{"compound": "CdAlCl4", "space_group": "P-1", "system": "sheet, 2 layers", "method": "rev-vdW-DF2", "cleavage energy [J m-2]": 0.2}
{"compound": "beta-SnLi(001) slab", "system": "17.1 Å thick film", "method": "GGA-PBEsol", "specific surface energy [J m-2]": 0.7}
{"compound": "anti-CdI2-type Ti2O", "space_group": "P-3m1", "system": "Gd substituting for Ti, 1 in 18", "method": "PBEsol+DMFT", "maximum PM-phase persistent d-shell moment [μ_B]": 0.100, "maximum short-time (τ = 0) d-shell moment [μ_B]": 1.583}
{"compound": "Pd2BaSb2", "space_group": "P4/nmm", "system": "arsenic substitutional on antimony (4-fold site), 1/12 substitution", "method": "GGA-PBEsol", "remark": "doubtful: it relaxed to a cell whose proportions differ from the given one's by over 8%", "substitution energy [eV]": 0.1}
{"compound": "15R-SiC", "system": "tungsten substitutional on silicon (site 4 of 5), 1/35 substitution", "method": "HSE", "calculated maximum gap around the Fermi energy [eV]": 1.374, "calculated HOMO-LUMO energy gap ΔEHL [eV]": 1.237, "M_tot per cell [μ_B]": 2, "largest local spin magnetic moment μ_spin [μ_B]": 0.938, "experimental value": "undoped SiC (15R, R3m): band gap = 3.05 eV (indirect, exciton gap)"}
{"compound": "Ga2InAs3(100) slab", "space_group": "C2", "system": "6.1 Å thick film", "method": "HSE", "specific surface energy [J m-2]": 0.7}
{"compound": "Nb2Rh9Zn", "space_group": "P4/mmm", "system": "neutral Rh vacancy (site 1 of 4), 48-atom cell", "method": "N12", "density of states within about 0.4 eV of the Fermi energy [states/eV per atom]": 0.925}
{"compound": "MgCd2S2Se", "space_group": "Imm2", "method": "r²SCAN", "volume [Å^3/atom]": 26}
{"compound": "Pb2CdSe3", "space_group": "P-3m1", "system": "(10-10) surface, 14.6 Å film", "method": "HSE12", "calculated smallest valence-to-conduction band gap at the same k-point [eV]": 1.685}
{"compound": "ZnHf2C", "space_group": "R-3m", "system": "neutral zinc vacancy, 28-atom supercell, referenced to the pure elements", "method": "HSE", "remark": "doubtful: it includes the strain energy of another functional's geometry", "E_form [eV]": 1.6}
{"compound": "Mg3Hf2TiN6", "space_group": "C2/m", "method": "HSE", "volume [Å^3/atom]": 11}
{"compound": "SnNb8", "space_group": "I4/mmm", "method": "GGA-PBEsol", "volume [Å^3/atom]": 18}
{"compound": "Ti2Zr3Mg", "space_group": "P4/mmm", "system": "neutral titanium vacancy, simulation box of 24 atoms", "method": "optB88-vdW", "density of states within about 0.4 eV of the Fermi energy [states/eV per atom]": 1.149}
{"compound": "MnPdAl2", "space_group": "P4/mmm", "system": "(110) surface, 8.0 Å film", "method": "DFT-LDA", "calculated band gap [eV]": 0.0}
{"compound": "Al3Cu3Ir2", "space_group": "P3m1", "system": "neutral copper vacancy (next to 4 Al, 3 Cu and 4 Ir), simulation box of 32 atoms", "method": "HSEsol", "density of states within about 0.4 eV of the Fermi energy [states/eV per atom]": 0.286}
{"compound": "β-Nb2C", "space_group": "P-31m", "system": "(11-20) surface, 10.8 Å film", "method": "HSE", "work function φ [eV]": 3.2}